| compound | system | functional | remark | Eth (thermochemical, 0 K) [eV] |
|---|---|---|---|---|
| the gas-phase ion-pair formation e⁻ + Co(NMe2) → Co⁻ + NMe2⁺ (rearranged) + e⁻ | - | CCSD(T)//ωB97X-D3(BJ) | not checked against measurements; a ground state's spin is unsure | 7.29 |
| gas-phase ion-pair formation e⁻ + AlCl2(StBu) → AlCl2⁻ + StBu⁺ (rearranged) + e⁻ | - | CCSD(T)//ωB97X-D3(BJ) | not checked against measurements | 7.99 |
| the gas-phase dissociative electron attachment e⁻ + Si(tBu)F3 → SiF3⁻ + tBu | - | CCSD(T)//ωB97X-D3(BJ) | not checked against measurements | 1.60 |
| gas-phase ion-pair formation e⁻ + YPhCl2 → YPhCl⁺ + Cl⁻ + e⁻ | - | CCSD(T)//ωB97X-D3(BJ) | not checked against measurements | 7.69 |
| gas-phase dissociative electron attachment e⁻ + CoF(iPr-amd) → Co(iPr-amd)⁻ + F | iPr-amd: N,N'-diisopropylacetamidinato | B2GP-PLYP-D3(BJ)//ωB97X-D3(BJ) | not checked against measurements; a ground state's spin is unsure | 5.38 |
| gas-phase dissociative electron attachment e⁻ + LaH(iPr)2 → La(iPr)2 + H⁻ | - | PBE0-D3(BJ)//ωB97X-D3(BJ) | not checked against measurements | 2.28 |
| gas-phase dissociative ionization e⁻ + Te(NH2)(NEt2) → Te(NEt2)⁺ + NH2 + 2 e⁻ | - | B2GP-PLYP-D3(BJ)//ωB97X-D3(BJ) | not checked against measurements; a ground state's spin is unsure | 9.35 |
| the gas-phase dissociative ionization e⁻ + ZrCl2(NMe2) → ZrCl2 + NMe2⁺ (rearranged) + 2 e⁻ | - | CCSD(T)//ωB97X-D3(BJ) | not checked against measurements | 10.00 |
| the gas-phase dissociative electron attachment e⁻ + TaCl4(OH) → TaCl3(OH) + Cl⁻ | - | CCSD(T)//ωB97X-D3(BJ) | not checked against measurements | 0.29 |
| gas-phase dissociative ionization e⁻ + MgPhCl → MgPh + Cl⁺ + 2 e⁻ | - | PBE0-D3(BJ)//ωB97X-D3(BJ) | not checked against measurements | 17.66 |
| gas-phase ion-pair formation e⁻ + ZrH(vinyl)3 → Zr(vinyl)3⁺ (rearranged) + H⁻ + e⁻ | - | ωB97M-V//ωB97X-D3(BJ) | not checked against measurements | 7.93 |
| gas-phase dissociative ionization e⁻ + Si(OH)(OEt)2 → Si(OH)(OEt) + OEt⁺ (rearranged) + 2 e⁻ | - | CCSD(T)//ωB97X-D3(BJ) | not checked against measurements | 9.15 |
| gas-phase dissociative ionization e⁻ + Pd(MeCp)(allyl) → Pd(allyl)⁺ + MeCp + 2 e⁻ | - | ωB97M-V//ωB97X-D3(BJ) | not checked against measurements | 9.31 |
| gas-phase dissociative electron attachment e⁻ + GeCl3(hfac) → GeCl2(hfac) + Cl⁻ | hfac: hexafluoroacetylacetonato | ωB97M-V//ωB97X-D3(BJ) | not checked against measurements | -0.61 |
| gas-phase ion-pair formation e⁻ + SeMe(NiPr2) → Se(NiPr2)⁺ + CH3⁻ + e⁻ | - | PBE0-D3(BJ)//ωB97X-D3(BJ) | not checked against measurements | 9.50 |
| the gas-phase dissociative ionization e⁻ + Mg(OiPr)2 → Mg(OiPr)⁺ (rearranged) + OiPr + 2 e⁻ | - | ωB97M-V//ωB97X-D3(BJ) | not checked against measurements | 11.15 |